α-Al$_{2}$O$_{3}$(0001) slab with a fluorinated surface holding 15.3 F per nm², reaction Al(OH)3* → Al vacancy + Al(OH)3(g) at a top Al atom (originally bonded to 3 O and 3 F), surface unit cell of 1.37 nm² by r2SCAN+rVV10 (remark: not checked against measurements) → desorption energy of the etch product 5.35 eV
α-AlF$_{3}$(01$\bar{1}$2) plus one AlF$_{3}$ unit, reaction AlCl* + 2 F* → AlF2Cl(g) at the added Al atom (originally bonded to 5 F), surface unit cell of 1.92 nm² by HSE06-D3(BJ)//r2SCAN+rVV10 (remark: not checked against measurements) → desorption energy of the etch product 3.12 eV